According to HSE, fluorine on the Si(111) surface strained by +0.6% has an ionisation potential of 7.05 eV and an electron affinity of 5.97 eV.